- Mg4ZrN4 (P-1): r2SCAN net magnetic moment 0.00 μB/atom
- NdN (P63mc, no. 186): r2SCAN (remark: 4f moments left out) net magnetic moment 0.00 μB/atom; vs measured: NdN (NaCl type, Fm-3m): saturation moment per atom 1.55 μB (0 K)
- KSc2Te4 (R-3m, no. 166): r2SCAN net magnetic moment 0.00 μB/atom
- Li5ZnSi2 (I-42d, no. 122): r2SCAN net magnetic moment 0.00 μB/atom
- Li3LuZr3Ni4In3Bi (Cm, no. 8): HSE06 net magnetic moment 0.00 μB/atom
- ZnGa4ON4 (Imm2): HSE06 net magnetic moment 0.00 μB/atom
- Cd2SeS (P-4m2): r2SCAN net magnetic moment 0.00 μB/atom
- ScSbSe2S (I4/m, no. 87): r²SCAN+rVV10 net magnetic moment 0.00 μB/atom
- Zn3(PO4)2 (R3): r2SCAN net magnetic moment 0.00 μB/atom
- RbRhTe2 (R-3m, no. 166): r²SCAN+rVV10 net magnetic moment 0.00 μB/atom
- V2Mo2O11 (P1, no. 1): r²SCAN+U net magnetic moment 0.00 μB/atom
- Hf4NbTe4 (I4/m, no. 87): r²SCAN+rVV10 net magnetic moment 0.00 μB/atom
- Li2CdZn2Ge3P4S4 (P-4, no. 81): HSE06 net magnetic moment 0.00 μB/atom
- PN2H (I212121, no. 24): HSE06 net magnetic moment 0.00 μB/atom
- Sc6In2O (Fm-3m): r2SCAN net magnetic moment 0.42 μB/atom
- Ho7FeNi8Sb8 (F-43m): r2SCAN (remark: 4f moments left out) net magnetic moment 0.00 μB/atom
- Pt3S2 (R-3m, no. 166): r²SCAN+rVV10 net magnetic moment 0.00 μB/atom
- CdSiN2 (I-42d, no. 122): r²SCAN+rVV10 net magnetic moment 0.00 μB/atom
- Hf3TiB4N2 (P-6m2): PBEsol net magnetic moment 0.00 μB/atom
- NaAg3Sc4S8 (R3m, no. 160): r2SCAN net magnetic moment 0.00 μB/atom
- AgAu4I4Cl (I212121, no. 24): HSEsol net magnetic moment 0.00 μB/atom
- CaC2 (Pa-3, no. 205): HSE06 net magnetic moment 0.00 μB/atom
- LiAg3Ni2O6 (C2/m, no. 12): r²SCAN+U net magnetic moment 0.00 μB/atom
- Al2Si7C7N2 (P3m1): r2SCAN net magnetic moment 0.00 μB/atom